According to r²SCAN, TiW4C5 (R-3m) has a formation energy of -0.30 eV per atom.